* tetragonal ScTaCoRu in #99: r2SCAN elastic constant (C11) 322 GPa, elastic constant (C12) 113 GPa, elastic constant (C13) 94.8 GPa, elastic constant (C33) 256 GPa, elastic constant (C44) 81.5 GPa, elastic constant (C66) 85.0 GPa
* MgAg3Au4 in I4/mmm: r2SCAN resistivity times mean free path along worst axis 11.0 ×10⁻¹⁶ Ω m²
* triclinic C₁₆H₁₈S₂ in #2: r2SCAN+rVV10 theoretical band gap 3.37 eV
* orthorhombic Sc₂CoAgGa₄ in #38: r2SCAN electrons per atom (filled shells, Ga 4s) 1.1, band centre from the Fermi level (filled shells, Ga 4s) -6.81 eV, electrons per atom (filled shells, Ga 4p) 2.4, band centre from the Fermi level (filled shells, Ga 4p) -3.20 eV